Calculated properties

Crystal	Case	Method	Bond length Si-H [Å]	Bond length Si-I [Å]	Bond length Si-Al (to the surface) [Å]	Height above the adsorbate-free surface's top heavy atom [Å]
bare Al(111) surface	Si atom (bonded to 2 H and 2 I, and to Al of the surface) of intact adsorbed SiH2I2, 0.91 nm⁻² coverage	r2SCAN+rVV10	1.48	2.86	2.52	2.8